Formula & Space group & System & Method & Remark & Result \\
\hline
AlSe & R3m, no. 160 & - & r2SCAN+D4 & - & mass density 3.50 g/cm3; decomposition energy ΔE_d (compound minus competing phases) 9 meV/atom \\
Ti2IrGa3 & P63/mmc, no. 194 & - & r²SCAN & - & atomic volume 15 Å3/atom \\
(201) Ti(CO3)2 surface & Pa-3, no. 205 & - & r²SCAN & perhaps lowered by a distortion & surface energy 0.8 J m⁻² \\
NiAsO3 & P1, no. 1 & - & r2SCAN+U & without scattering by spins & κ_ph,a (300 K, r2SCAN+U BTE) 8.03 W/(m K); b-axis lattice thermal conductivity κ_l at T = 300 K from Boltzmann transport theory at the r²SCAN+U level 5.38 W/(m K); phonon thermal conductivity in the c direction at 300 K from the BTE with r2SCAN+U force constants 6.42 W/(m K); largest eigenvalue of κ_lat (r2SCAN+U, phonon BTE, T = 300 K) 9.09 W/(m K); directionally averaged isotopically pure lattice thermal conductivity κ_lat at 300 K from the Boltzmann transport equation with r²SCAN+U 6.59 W/(m K) \\
Ca3MgSe4 & P4/mmm & - & r²SCAN & - & λ (r2SCAN, 0.05 holes/atom) 0.218; logarithmic average phonon frequency ω_log at 0.05 holes per atom in r2SCAN 11.7 meV; superconducting T_c from an anisotropic r2SCAN calculation at a hole concentration of 0.05 per atom 0.0 K; SC transition temperature (r2SCAN, hole-doped, 0.05 h⁺/atom) 0.0 K \\
Ca2ZnTe2S & Cmc21, no. 36 & - & Slack's formula on r2SCAN's elastic constants & - & phonon thermal conductivity at T = 300 K (Slack model) 3.8 W/(m K) \\
Mn2Co3Si & P63/mmc, no. 194 & double counting: fixed, bands: r2scan, kelvin: 600, wavelength: 5000 & r2SCAN+DMFT at 600 K with a fixed double counting & - & paramagnetic gap from the DMFT optics calculation 0.0 eV; R(5000 nm) from DMFT 85 %; α(5000 nm) from DMFT 31.3 per μm; DMFT optical conductivity integrated up to 0.5 eV, normalized to the band-structure value 112 %; DMFT solar absorptance of a flat metal surface 33.2 %; DMFT luminous transmittance of a 10 nm thick metallic film 19 % \\
ScHf3 & P63/mmc, no. 194 & - & r²SCAN & - & E_f 0.0 eV atom⁻¹ \\
LaCoNi4 & Cmmm, no. 65 & - & r²SCAN & - & max. atomic moment 1.92 Bohr magnetons; magnetization 0.44 T; abs(P(E_F)) 58 %; magnetic energy difference ΔE = E_other − E_FM (lowest-energy other order) 26 meV per magnetic atom \\
Nb4CuSi & P4/mcc & - & r²SCAN & - & incompressibility 193 GPa \\
InSe3 & P1, no. 1 & - & rev-vdW-DF2 & - & calculated minimum direct band gap 0.52 eV \\
Zr4CuAl & I422 & (111) surface & r²SCAN & - & surface energy 1.9 J m⁻² \\
(102) In2Sn3S7 surface & P21/m, no. 11 & - & r2SCAN+rVV10 & - & VBM depth below vacuum 5.4 eV \\
MgCdTeS & P3m1 & - & strained cells' levels (r2SCAN, without spin-orbit coupling) & - & hole deformation potential Ξ_h 3.0 eV \\
Ta2Te2S & P21/m, no. 11 & - & anisotropic Eliashberg theory in PBEsol, with spin-orbit coupling & - & anisotropic Migdal–Eliashberg critical temperature T_c with spin–orbit coupling (SOC) 1.4 K \\
NaPb4S5 & I4/m, no. 87 & - & r2SCAN+rVV10 & - & atomic volume 25 Å3/atom \\